DFT results

DFT-PBEsol gives Ru3TiCN3 in P3m1 a formation enthalpy of 0.0 eV atom⁻¹. BEEF-vdW gives CoAg2Cu in P4/mmm a formation enthalpy of 0.3 eV atom⁻¹. DFT (r2SCAN) predicts that TiRu4Al3 in P4/mmm has a formation enthalpy of -0.8 eV atom⁻¹. hybrid DFT (HSE06) gives V2CS in P63/mmc a formation enthalpy of -0.9 eV atom⁻¹. DFT (LDA) gives Ga4HgAs4Se in R3m (remark: doubtful: it includes the strain energy of another functional's geometry) a formation enthalpy of -0.3 eV atom⁻¹. DFT-PBEsol gives Sn2CuLu in P4/nmm a formation enthalpy of -0.5 eV atom⁻¹. PET-MAD-S 1.6 (machine-learned potential) gives ZrHf4N4 in I4/m a formation enthalpy of -1.8 eV atom⁻¹. RPA@PBEsol predicts that MnP2 in P6/mmm (remark: not the ground state; doubtful: it includes the strain energy of another functional's geometry) has a formation enthalpy of 0.4 eV atom⁻¹. DFT-PBEsol predicts that CaLa2HfO6 in P-6m2 has a formation enthalpy of -3.3 eV atom⁻¹. PET-MAD-S 1.6+D3(BJ) (machine-learned potential) gives Al7PSb6 in I-4m2 a formation enthalpy of -0.3 eV atom⁻¹. DFT (r2SCAN) gives SnAuSb in F-43m a formation enthalpy of 0.0 eV atom⁻¹. DFT-PBEsol predicts that HfCd4GeO8 in C2/m has a formation enthalpy of -1.7 eV atom⁻¹.